* Ag₂CdZn₃Ga₂S₈ [P1, triclinic], Cl(S) defect (site 2 of 8), 1 in 16: r2SCAN total spin magnetic moment of the cell 1 μB, largest local spin magnetic moment μ_spin 0.253 μB
* Ti₂AgAl₃ [Cmmm, orthorhombic]: PBEsol compression modulus 119 GPa
* Li₂EuGeS₄ [I4̄2m, tetragonal], Pb(Li) defect, 1 in 8: HSE12s calculated largest Eg near the Fermi energy 1.250 eV, calculated highest occupied to lowest unoccupied eigenvalue gap 0.626 eV, total spin magnetic moment of the cell 27 μB, largest local spin magnetic moment μ_spin 6.746 μB; vs experiment: undoped Li2EuGeS4 (tetragonal, I-42m): band gap = 2.54 eV
* Mg₂ScAs₂ [P3̄m1, trigonal]: PBEsol DOS within ~0.4 eV of EF 0.454 states/eV per atom
* SrLa5Ag6, (010) film, about 8 Å thick ({110} on the underlying cubic axes), with Au for the outermost Ag: HSE06 WF 2.83 eV
* Cu2Al3 [P-3m1], Sb substituting for Al (6-fold site), 1 in 18: PBEsol DOS within ~0.4 eV of EF 0.277 states/eV per atom
* La2Ni3Ge [P-6m2], (11-20) surface, 6.1 Å film: r2SCAN+rVV10 calculated band gap 0.00 eV
* Nb₂Sn₃S₁₀ [C2/m, monoclinic], 2D sheet, 2 layers: rVV10 energy of cleavage 0.40 J/m^2